{"formula": "Si: the Si(001) surface with 1 B and 2 Si added, structure bf8204", "xc": "PBEsol", "energy relative to the starting structure [eV]": -0.28}